Ge₈Li₃N₁₂Na (#8) / DFT-PBE / ΔHf: -0.27 eV per atom